Simulation summary

DFT (r2SCAN) gives a neutral Ti-on-Mo antisite defect (Ti_Mo) in Ti4Mo (space group P-1) (Ti-rich limit, 30-atom supercell) a defect formation energy of 0.30 eV.

optB88-vdW predicts that a neutral As-site vacancy (V_As) (site 4 of 4) in ordered AlP0.5As0.5 (space group R3m) (48-atom supercell, referenced to the pure elements) (remark: doubtful: it includes the strain energy of another functional's geometry) has a defect formation energy of 3.64 eV.

PET-OMAD-S (machine-learned potential) gives a neutral Ge-on-Rh antisite defect (Ge_Rh) (5-fold site) in Rh5Ge7 (space group I4mm) (Ge-rich limit, 36-atom supercell) a defect formation energy of 1.93 eV.

DFT-PBEsol predicts that a neutral Cd-on-Te antisite defect (Cd_Te) (site 1 of 6) in CdHg2Zn3Te6 (space group Pm) (24-atom supercell, referenced to the pure elements) has a defect formation energy of 1.95 eV.

MACE-MPA-0 (machine-learned potential) predicts that a neutral Ru-on-Sc antisite defect (Ru_Sc) (next to 4 Pt and 4 Ru) in Sc3Ru2Pt (space group P-3m1) (36-atom supercell, referenced to the pure elements) has a defect formation energy of 2.65 eV.

BEEF-vdW predicts that the neutral H interstitial (H_i) in HfPdCu (space group P4/nmm) (24-atom supercell, referenced to the pure elements) (remark: doubtful: it includes the strain energy of another functional's geometry) has a defect formation energy of 0.65 eV.

PET-OMat-S (machine-learned potential) predicts that a neutral Al vacancy (site 1 of 5) in Ru2Co2PtAl5 (space group P4mm) (40-atom cell, from the pure elements) has a defect formation energy of 2.51 eV.

DFT-PBEsol gives a neutral Al-on-Ge antisite defect (Al_Ge) in ScAlGe (space group P4/nmm) (24-atom supercell, referenced to the pure elements) a defect formation energy of 0.65 eV.

N12 gives a neutral Pd-on-Ge antisite defect (Pd_Ge) (4-fold site) in Ba2Pd4AuGe3 (space group P-4m2) (30-atom supercell, referenced to the pure elements) (remark: doubtful: it includes the strain energy of another functional's geometry) a defect formation energy of 0.12 eV.

DFT (r2SCAN) predicts that a neutral N interstitial in CaNi3Si2 (space group P6/mmm) (36-atom cell, from the pure elements) has a defect formation energy of 0.18 eV.

DFT (r2SCAN) predicts that a neutral Fe-on-Si antisite in Zr3FeAl3Si2 (space group P31m) (27-atom cell, from the pure elements) has a defect formation energy of 1.24 eV.

DFT-PBEsol gives a neutral Te-on-Hg antisite defect (Te_Hg) in CsRbHgTe (space group F-43m) (32-atom supercell, referenced to the pure elements) a defect formation energy of 0.85 eV.